La4NiGa3 (Pmm2), neutral La vacancy (17-fold site), 32-atom cell, from the pure elements / MACE-MPA-0 (machine-learned potential) / defect formation energy: 2.12 eV
ZnCo2Hf2, (010)-oriented film, with a thickness of about 10 Å, orientation given in the ordered crystal's own axes / HSE06 / density of states within about 0.2 eV of the Fermi level: 0.437 states/eV per atom
BiLu2O2(101) (I4/mmm, #139), film 3.6 angstroms in thickness / HSE06 / work function: 3.75 eV
Sn2GeSe4 (C2/m, #12) / AM05 / density of states within about 0.4 eV of the Fermi level: 0.348 states/eV per atom
NbMo4Cr (P4/mmm), (110) surface, 8.8 Å film / r2SCAN / work function: 4.60 eV
β-MoGe2 (I4/mmm), Si substituting for Ge, 1 in 18 / PBEsol / substitution energy: -0.43 eV
C15 Co2Zr (Fd-3m, #227), Hf_{Zr} center, 1 out of 8 / optB88-vdW / density of states within about 0.4 eV of the Fermi level: 1.244 states/eV per atom
Ti2NbHfC4(010) (Cm, #8), film 4.7 angstroms in thickness / rev-vdW-DF2 / work function: 4.14 eV